Simulation summary

Y4ScSi3 (No. 162), wavelength: 633, thickness: 10
functional: r2SCAN, for the best-conducting or the mean polarisation
energy of the lowest-lying plasmon mode for the most conducting or the mean polarization: 14.48 eV

K3Cd16 (P4/nnc), wavelength: 800, thickness: 10
functional: r2SCAN, for the best-conducting or the mean polarisation
remark: above a zero of ε1 at 1.02 eV that is too damped to count
energy of the lowest-lying plasmon mode for the most conducting or the mean polarization: 7.91 eV

KMoO3 (No. 221)
functional: r2SCAN, for the best-conducting or the mean polarisation
energy of the lowest-lying plasmon mode for the most conducting or the mean polarization: 2.15 eV

LiNiAl2 (No. 225)
functional: r2SCAN, for the best-conducting or the mean polarisation
energy of the lowest-lying plasmon mode for the most conducting or the mean polarization: 1.79 eV

NaGa4 (No. 139)
functional: r2SCAN, for the best-conducting or the mean polarisation
remark: above a zero of ε1 at 1.38 eV that is too damped to count
energy of the lowest-lying plasmon mode for the most conducting or the mean polarization: 13.31 eV

LiInI (No. 63), wavelength: 610, thickness: 10
functional: r2SCAN+rVV10, for the best-conducting or the mean polarisation
energy of the lowest-lying plasmon mode for the most conducting or the mean polarization: 3.67 eV

ScNb3S5 (No. 156)
functional: r2SCAN, for the best-conducting or the mean polarisation
energy of the lowest-lying plasmon mode for the most conducting or the mean polarization: 4.35 eV

BaGa6 (No. 65)
functional: r2SCAN, for the best-conducting or the mean polarisation
energy of the lowest-lying plasmon mode for the most conducting or the mean polarization: 12.21 eV

Li2Mg2In (I4/m)
functional: r2SCAN, for the best-conducting or the mean polarisation
remark: above a zero of ε1 at 1.39 eV that is too damped to count
energy of the lowest-lying plasmon mode for the most conducting or the mean polarization: 11.20 eV

CuSbTe (Cmcm)
functional: r2SCAN, for the best-conducting or the mean polarisation
energy of the lowest-lying plasmon mode for the most conducting or the mean polarization: 16.40 eV

Y8Ru4N3 (No. 123), wavelength: 633, thickness: 10
functional: r2SCAN+rVV10, for the best-conducting or the mean polarisation
remark: above a zero of ε1 at 1.47 eV that is too damped to count
energy of the lowest-lying plasmon mode for the most conducting or the mean polarization: 12.13 eV

SrPt2Ge2 (No. 139), wavelength: 633, thickness: 10
functional: PBE, for the best-conducting or the mean polarisation
energy of the lowest-lying plasmon mode for the most conducting or the mean polarization: 13.58 eV

Au2Sb4Te3 (P-3m1)
functional: r2SCAN, for the best-conducting or the mean polarisation
remark: above a zero of ε1 at 0.43 eV that is too damped to count
energy of the lowest-lying plasmon mode for the most conducting or the mean polarization: 16.48 eV

MgZnGa (P63mc), wavelength: 300, thickness: 10
functional: PBEsol, for the best-conducting or the mean polarisation
remark: above a zero of ε1 at 2.89 eV that is too damped to count
energy of the lowest-lying plasmon mode for the most conducting or the mean polarization: 12.62 eV

UTc3C (No. 221)
functional: r2SCAN, for the best-conducting or the mean polarisation
remark: above a zero of ε1 at 0.48 eV that is too damped to count
energy of the lowest-lying plasmon mode for the most conducting or the mean polarization: 12.94 eV

LiMgIn2 (No. 139)
functional: r2SCAN, for the best-conducting or the mean polarisation
energy of the lowest-lying plasmon mode for the most conducting or the mean polarization: 11.73 eV

CaHfRh2 (No. 225)
functional: r2SCAN, for the best-conducting or the mean polarisation
remark: above a zero of ε1 at 2.55 eV that is too damped to count
energy of the lowest-lying plasmon mode for the most conducting or the mean polarization: 11.12 eV

O3-sodium titanium disulfide (No. 166)
functional: r2SCAN, for the best-conducting or the mean polarisation
energy of the lowest-lying plasmon mode for the most conducting or the mean polarization: 1.38 eV

Hf4C3F2 (P-3m1)
functional: r2SCAN+rVV10, for the best-conducting or the mean polarisation
remark: above a zero of ε1 at 2.08 eV that is too damped to count
energy of the lowest-lying plasmon mode for the most conducting or the mean polarization: 16.66 eV

Li2PbBi (No. 225)
functional: r2SCAN, for the best-conducting or the mean polarisation
energy of the lowest-lying plasmon mode for the most conducting or the mean polarization: 3.94 eV

CaAgCd (No. 62)
functional: r2SCAN, for the best-conducting or the mean polarisation
energy of the lowest-lying plasmon mode for the most conducting or the mean polarization: 8.36 eV

Na2Li2Cu4S5 (No. 166)
functional: r2SCAN, for the best-conducting or the mean polarisation
energy of the lowest-lying plasmon mode for the most conducting or the mean polarization: 1.84 eV

BiSn2Te2 (No. 160)
functional: r2SCAN, for the best-conducting or the mean polarisation
energy of the lowest-lying plasmon mode for the most conducting or the mean polarization: 14.91 eV

Ca2PtAuAs2 (No. 187), wavelength: 633, thickness: 10
functional: r2SCAN+rVV10, for the best-conducting or the mean polarisation
energy of the lowest-lying plasmon mode for the most conducting or the mean polarization: 13.47 eV

LiSb2Te (No. 123)
functional: r2SCAN+rVV10, for the best-conducting or the mean polarisation
energy of the lowest-lying plasmon mode for the most conducting or the mean polarization: 4.86 eV

Heusler Ni2ZnGe
functional: r2SCAN, for the best-conducting or the mean polarisation
remark: above a zero of ε1 at 1.81 eV that is too damped to count
energy of the lowest-lying plasmon mode for the most conducting or the mean polarization: 19.20 eV

Cs2AgCl4 (No. 139)
functional: r2SCAN, for the best-conducting or the mean polarisation
energy of the lowest-lying plasmon mode for the most conducting or the mean polarization: 1.53 eV

LiMgB (No. 216), wavelength: 250, thickness: 10
functional: PBEsol, for the best-conducting or the mean polarisation
remark: above a zero of ε1 at 3.03 eV that is too damped to count
energy of the lowest-lying plasmon mode for the most conducting or the mean polarization: 12.98 eV

TaCoP (No. 62), wavelength: 633, thickness: 10
functional: r2SCAN, for the best-conducting or the mean polarisation
remark: above a zero of ε1 at 0.37 eV that is too damped to count
energy of the lowest-lying plasmon mode for the most conducting or the mean polarization: 23.46 eV

NaCu6Se4 (No. 166)
functional: r2SCAN+rVV10, for the best-conducting or the mean polarisation
energy of the lowest-lying plasmon mode for the most conducting or the mean polarization: 1.12 eV

Ca3MgPd (No. 221)
functional: r2SCAN, for the best-conducting or the mean polarisation
energy of the lowest-lying plasmon mode for the most conducting or the mean polarization: 5.98 eV

ordered Zr0.5Ti0.5N (No. 166)
functional: r2SCAN, for the best-conducting or the mean polarisation
remark: above a zero of ε1 at 2.97 eV that is too damped to count
energy of the lowest-lying plasmon mode for the most conducting or the mean polarization: 15.10 eV